DFT results

When the 11 O atoms (those within 4 Å of the defect) at interstitial H (charge -1; as H on metal; nearest metals Ga at 1.6 Å, Zn at 2.1 Å, In at 3.1 Å, Zn at 3.2 Å and In at 3.3 Å) in a-In–Ga–Zn–O with cation ratio In:Ga:Zn = 3:1:2 is calculated with r2SCAN meta-GGA (remark: not checked against measurements; a learned potential made the glass; usually not the lowest form at this charge; includes a lasting rearrangement of the glass; without the cell's charged background, about 0.2 eV higher per unit of positive charge), the mean initial-state O 1s core-level shift (CLS) in binding energy vs. the same atoms without the defect is -0.13 eV.
We ran r2SCAN meta-GGA on the 12 O atoms (those within 4 Å of the defect) at interstitial H (charge -1; as H on metal; nearest metals Ga at 1.6 Å, Zn at 2.3 Å, Zn at 2.5 Å, In at 3.1 Å and Ga at 3.1 Å) in a-InGaZnO₄ (cooling rate 270 K/ps) (remark: not checked against measurements; a learned potential made the glass; usually not the lowest form at this charge; without the cell's charged background, about 0.2 eV higher per unit of positive charge) and found that its mean initial-state O 1s core-level shift (CLS) in binding energy vs. the same atoms without the defect is -0.24 eV.
When the 10 non-hydroxyl O atoms (those within 4 Å of the defect) at interstitial H (charge +1; as a hydroxyl; nearest metals Ga at 2.4 Å, Zn at 2.4 Å, Zn at 2.4 Å, Zn at 2.7 Å and Zn at 2.9 Å) in amorphous Ga-Zn oxide (Ga:Zn = 1:2) is calculated with r2SCAN meta-GGA (remark: not checked against measurements; a learned potential made the glass; includes a lasting rearrangement of the glass; without the cell's charged background, about 0.2 eV higher per unit of positive charge), the mean initial-state O 1s core-level shift (CLS) in binding energy vs. the same atoms without the defect is 0.14 eV.
When the 17 O atoms (those within 4 Å of the defect) at an O vacancy holding two H (charge 0; as two H on metals; the missing O was bonded to 2 In, 1 Ga and 1 Zn; nearest metals Zn at 1.9 Å, In at 2.2 Å, Ga at 2.3 Å, In at 2.6 Å and Zn at 3.1 Å) in a-In–Ga–Zn–O with cation ratio In:Ga:Zn = 2:1:2 is calculated with r2SCAN meta-GGA (remark: not checked against measurements; a learned potential made the glass; includes a lasting rearrangement of the glass), the mean initial-state O 1s core-level shift (CLS) in binding energy vs. the same atoms without the defect is 0.14 eV.
We ran r2SCAN meta-GGA on the 19 non-hydroxyl O atoms (those within 4 Å of the defect) at an O vacancy holding two H (charge +2; as one H on metal and a hydroxyl; the missing O was bonded to 2 In and 2 Zn; nearest metals Zn at 2.0 Å, In at 2.1 Å, In at 2.6 Å, Zn at 3.0 Å and Zn at 3.0 Å) in amorphous In-Zn mixed oxide with a molar In-to-Zn ratio of 1:2 (remark: not checked against measurements; a learned potential made the glass; without the cell's charged background, about 0.2 eV higher per unit of positive charge) and found that its mean initial-state O 1s core-level shift (CLS) in binding energy vs. the same atoms without the defect is 0.16 eV.
We ran r2SCAN meta-GGA on the 12 non-hydroxyl O atoms (those within 4 Å of the defect) at interstitial H (charge -1; as a hydroxyl; nearest metals Zn at 2.6 Å, Zn at 2.6 Å, Ga at 2.6 Å, Ga at 2.6 Å and In at 2.9 Å) in a-In–Ga–Zn–O with cation ratio In:Ga:Zn = 1:1:2 (remark: not checked against measurements; a learned potential made the glass; metals trap two of the electrons, and in HSE06 such forms are almost never as stable as charge +1; includes a lasting rearrangement of the glass; without the cell's charged background, about 0.2 eV higher per unit of positive charge) and found that its mean initial-state O 1s core-level shift (CLS) in binding energy vs. the same atoms without the defect is -0.21 eV.
We ran r2SCAN meta-GGA on the 11 O atoms (those within 4 Å of the defect) at an O vacancy (charge 0; the missing O was bonded to 3 In; nearest metals In at 1.7 Å, In at 1.9 Å, In at 2.6 Å, Ga at 3.4 Å and Ga at 3.5 Å) in amorphous In-Ga oxide (In:Ga = 1:1) (remark: not checked against measurements; a learned potential made the glass) and found that its mean initial-state O 1s core-level shift (CLS) in binding energy vs. the same atoms without the defect is 0.05 eV.
We ran r2SCAN meta-GGA on the 19 non-hydroxyl O atoms (those within 4 Å of the defect) at an O vacancy holding two H (charge +2; as one H on metal and a hydroxyl; the missing O was bonded to 1 In, 1 Ga and 1 Zn; nearest metals Ga at 1.8 Å, Zn at 2.1 Å, In at 2.1 Å, Ga at 3.0 Å and Zn at 3.6 Å) in amorphous In-Ga-Zn oxide (In:Ga:Zn = 2:1:1) (remark: not checked against measurements; a learned potential made the glass; includes a lasting rearrangement of the glass; without the cell's charged background, about 0.2 eV higher per unit of positive charge) and found that its mean initial-state O 1s core-level shift (CLS) in binding energy vs. the same atoms without the defect is 0.11 eV.